Crystal; Symmetry; Functional; Remark; Mixing enthalpy with respect to Pm-3m TiRh3 and Pm-3m VRh3 [meV atom⁻¹]
Ti2VRh9; P-3m1; vdW-DF-C09; doubtful: it includes the strain energy of another functional's geometry; -6.936